Simulation summary

| Crystal | Case | Functional | Remark | Quadrupolar coupling C_Q(²H) [MHz] | Asymmetry parameter of the nuclear quadrupole interaction |
|---|---|---|---|---|---|
| amorphous InGaZnO4 of low density (4.75 g/cm³) | H atom (of a hydroxyl; nearest O at 0.982 and 1.92 Å; its O has Zn at 2.02 Å (which has 4 O), In at 2.09 Å (5 O)) at interstitial H (charge -1; as a hydroxyl; nearest metals Zn at 2.4 Å, In at 2.6 Å, In at 2.6 Å, In at 2.9 Å and Zn at 3.2 Å) | r2SCAN meta-GGA | such values missed their lab check, which had only other elements; a learned potential made the glass; it may ionize in a larger cell; metals trap two of the electrons, and in HSE06 such forms are almost never as stable as charge +1 | 0.242 | 0.04 |